Formula; Case; Functional; ΔE_pot(t = 9.37 fs) [eV]; ΔE_pot(t = 19.5 fs) [eV]; ΔE_pot(t = 29.69 fs) [eV]; ΔE_pot(t = 40.27 fs) [eV]; ΔE_pot(t = 49.9 fs) [eV]; ΔE_pot(t = 62.9 fs) [eV]
(110) surface of copper, initially bare, with 16.7 chlorine atoms added per square nanometer; recoil ejection of Cl from the surface, 0.72 nm² slab at 0 K, Cl launched at 5.866 eV along the outward normal from 2.61 Å below the top atom, 2 bonds to substrate Cu, single run; r2SCAN molecular dynamics; 0.45; 0.56; 0.59; 1.33; 2.08; 2.84